Calculated properties

B2 Ba1 Ir2 (I4/mmm, No. 139); PBEsol + spin-orbit coupling; median phonon energy weighted by contribution to the resistivity at 77 K: 12 meV
B6 Ni12 Y1 (R$\bar{3}$m, No. 166); r²SCAN; median phonon energy weighted by contribution to the resistivity at 77 K: 18 meV
WAlB (Cmcm); r²SCAN; median phonon energy weighted by contribution to the resistivity at 77 K: 17 meV
YRh3C (Pm-3m); r²SCAN; median phonon energy weighted by contribution to the resistivity at 77 K: 15 meV
Cu2 Hf1 In1 (Fm$\bar{3}$m, No. 225); r²SCAN; median phonon energy weighted by contribution to the resistivity at 77 K: 9.8 meV
Ni1 Sb1 Zn1 (F$\bar{4}$3m, No. 216); r²SCAN; median phonon energy weighted by contribution to the resistivity at 77 K: 15 meV
β-LiSn; r²SCAN; median phonon energy weighted by contribution to the resistivity at 77 K: 8.8 meV
La1 Ru1 Si3 (I4mm, No. 107); r²SCAN; median phonon energy weighted by contribution to the resistivity at 77 K: 17 meV
Y5RuCu4 (P4/mmm); r²SCAN; median phonon energy weighted by contribution to the resistivity at 77 K: 9.3 meV
As6 Mg4 Rh7 (Im$\bar{3}$m, No. 229); r²SCAN; median phonon energy weighted by contribution to the resistivity at 77 K: 17 meV
δ-U$_{2}$Ti; PBEsol + spin-orbit coupling; median phonon energy weighted by contribution to the resistivity at 77 K: 7.1 meV
Co1 Ga5 Ti1 (P4/mmm, No. 123); r²SCAN; median phonon energy weighted by contribution to the resistivity at 77 K: 15 meV